formula  space group  system  theory  result
Pb2MoO5  C2/m  +3% uniaxial strain along [100], other dimensions held  GGA-PBEsol  nearest-neighbor distance averaged over all atoms 1.972 angstrom; shortest O–neighbor distance in the first coordination shell 1.766 angstrom; longest O bond length in the first coordination shell 2.310 angstrom
Pt3PdGeSi3  No. 6  -1.5% biaxial (100) strain at constant perpendicular cell length  GGA-PBE  nearest-neighbor distance averaged over all atoms 2.453 angstrom; shortest Ge–neighbor distance in the first coordination shell 2.505 angstrom; longest Ge bond length in the first coordination shell 2.898 angstrom
Cu2InScO4  P-3m1  on the lattice of Cu2InAlO4  r²SCAN  nearest-neighbor distance averaged over all atoms 1.864 angstrom; average Sc-site bond length (6 nearest neighbors) 2.054 angstrom
Sn5Cd3O8  No. 8  with the lattice vectors of Sn5Ge3O8  rVV10  nearest-neighbor distance averaged over all atoms 2.202 angstrom; average Cd-site bond length (2 nearest neighbors) 2.300 angstrom